1. glassy BMgSiOxNy (B:Mg:Si = 60:22:18, O:N = 80:20): r2SCAN+rVV10 (remark: a learned potential made the glass) mean bond length 1.631 Å, energy of formation ΔE_f -2.31 eV/atom
2. glassy SiMgBOxNy (Si:Mg:B = 50:45:5, O:N = 56:44): r2SCAN+rVV10 (remark: a learned potential made the glass) mean bond length 1.876 Å, energy of formation ΔE_f -2.11 eV/atom
3. glassy SiCaBOxNy (Si:Ca:B = 72:17:11, O:N = 41:59): r2SCAN+rVV10 (remark: a learned potential made the glass) mean bond length 1.889 Å, energy of formation ΔE_f -1.84 eV/atom
4. amorphous Si61Ca15Mg13B11 oxynitride with 45% N: r2SCAN+rVV10 (remark: a learned potential made the glass) mean bond length 1.876 Å, energy of formation ΔE_f -2.10 eV/atom
5. glassy AlSiMgBOxNy (Al:Si:Mg:B = 35:26:23:16, O:N = 53:47): r2SCAN+rVV10 (remark: a learned potential made the glass) mean bond length 1.823 Å, energy of formation ΔE_f -2.09 eV/atom
6. glassy SiBMgOxNy (Si:B:Mg = 70:16:14, O:N = 39:61): r2SCAN+rVV10 (remark: a learned potential made the glass) mean bond length 1.735 Å, energy of formation ΔE_f -1.72 eV/atom